Within HSE06, ZrFeIrIn in F-43m is found to have a compression modulus of 192 GPa.

Cs₂Ag₂TiS₄ in C222 was studied in HSE12s+SOC, where its compression modulus equals 22 GPa.

ZrRuFePb in F-43m was studied in PBEsol, where its compression modulus equals 187 GPa.

Within HSE06, Zr3MoIr2 in Cmmm is found to have a compression modulus of 199 GPa.

Ta₂SiB in P6₃/mmc was studied in PET-OMat-S (machine-learned potential), where its compression modulus equals 202 GPa.

Fe4AsP3Te4 in P1 was studied in MACE-MPA-0 (machine-learned potential), where its compression modulus equals 67 GPa.

GaAl₂PAs₂ in I4̄m2 was studied in PBEsol, where its compression modulus equals 76 GPa.

Within PET-OMAD-S (machine-learned potential), AgZnVS2O2 in C2 is found to have a compression modulus of 29 GPa.

Lu2GaAl2N5 in I-4m2 was studied in PBEsol, where its compression modulus equals 160 GPa.

Sn₅C₃Ge₂ in I4̄m2 was studied in PBEsol, where its compression modulus equals 86 GPa.

Within PBEsol, chalcopyrite MgSiP₂ in I4̄2d is found to have a compression modulus of 76 GPa.

In₃GaPSb₃ in Amm2 was studied in MACE-MPA-0 (machine-learned potential), where its compression modulus equals 44 GPa.

Al2Co in P4/mmm was studied in HSE06, where its compression modulus equals 138 GPa.

Ti2PtNiGe2 in R3m was studied in PBEsol, where its compression modulus equals 162 GPa.

CaAgSbO₄ in I4̄ was studied in MACE-MPA-0 (machine-learned potential) (remark: doubtful: it relaxed to a cell whose proportions differ from the given one's by over 8%), where its compression modulus equals 40 GPa.

Within PET-OMat-S (machine-learned potential), CsNaAsH in P3m1 is found to have a compression modulus of 12 GPa.

Within PET-MAD-S 1.6 (machine-learned potential), YAgSSe in R3̄m is found to have a compression modulus of 67 GPa.

Within HSE06, TaNb₅In₂ in I4/mmm is found to have a compression modulus of 155 GPa.

Within SevenNet-0 (machine-learned potential), BaAu₂Sn in R3̄m is found to have a compression modulus of 53 GPa.

Within PBEsol, half-Heusler HfRhAs in F4̄3m is found to have a compression modulus of 167 GPa.

Within MACE-MPA-0 (machine-learned potential), In₅P₂Bi₃ in I4̄m2 is found to have a compression modulus of 41 GPa.

ZrNb₅C₆ in P4/mmm was studied in PET-MAD-S 1.6 (machine-learned potential), where its compression modulus equals 258 GPa.

Within rigid-ion Morse (force field), Zn₂SnSiO₆ in R3 is found to have a compression modulus of 218 GPa.

BaNi2Cu3 in P6/mmm was studied in PBEsol, where its compression modulus equals 103 GPa.